{"compound": "La8GeSb3Te4", "space_group": "R-3m", "method": "r²SCAN+rVV10", "Te 5s PDOS at EF (states/eV/Te atom)": 0.003, "Te 5p PDOS at EF (states/eV/Te atom)": 0.066}
{"compound": "Hf₂Cu₃Ga", "space_group": "Fmmm", "method": "r2SCAN meta-GGA", "Hf 5d PDOS at EF (states/eV/Hf atom)": 1.21, "Cu 3d PDOS at EF (states/eV/Cu atom)": 0.18, "Ga 4s PDOS at EF (states/eV/Ga atom)": 0.027, "Ga 4p PDOS at EF (states/eV/Ga atom)": 0.51}
{"compound": "Ti₂PtAl", "space_group": "F4̄3m", "method": "r2SCAN meta-GGA", "Ti 3d PDOS at EF (states/eV/Ti atom)": 0.17, "Pt 5d PDOS at EF (states/eV/Pt atom)": 0.12, "Al 3p PDOS at EF (states/eV/Al atom)": 0.039}
{"compound": "Sc3Mg3Pt2Au", "space_group": "P-62m", "method": "r2SCAN meta-GGA", "Sc 3d PDOS at EF (states/eV/Sc atom)": 1.47, "Pt 5d PDOS at EF (states/eV/Pt atom)": 0.17, "Au 5d PDOS at EF (states/eV/Au atom)": 0.062}
{"compound": "Mn₇AuN₂", "space_group": "P4/mmm", "method": "r2SCAN meta-GGA", "Mn 3d PDOS at EF (states/eV/Mn atom)": 0.32, "Au 5d PDOS at EF (states/eV/Au atom)": 0.052, "N 2p PDOS at EF (states/eV/N atom)": 0.053}
{"compound": "MgZr₅", "space_group": "Cm", "method": "r2SCAN meta-GGA", "Zr 4d PDOS at EF (states/eV/Zr atom)": 0.95}
{"compound": "CaMnGa₃", "space_group": "I4̄m2", "method": "r2SCAN meta-GGA", "Ca 3d PDOS at EF (states/eV/Ca atom)": 0.18, "Mn 3d PDOS at EF (states/eV/Mn atom)": 0.43, "Ga 4s PDOS at EF (states/eV/Ga atom)": 0.033, "Ga 4p PDOS at EF (states/eV/Ga atom)": 0.19}
{"compound": "MoFe₁₄Al", "space_group": "Cmmm", "method": "r2SCAN meta-GGA", "Mo 4d PDOS at EF (states/eV/Mo atom)": 0.83, "Fe 3d PDOS at EF (states/eV/Fe atom)": 0.48, "Al 3p PDOS at EF (states/eV/Al atom)": 0.21}